Compound	Symmetry	Functional	Result
SrSi	Pnma	r²SCAN	mean Bader charge (Sr) 1.28 e; mean Bader charge (Si) -1.28 e
Ce3B2N4	Immm	r²SCAN	interband ε2 (3 eV) 7.3; interband ε2 (5 eV) 4.8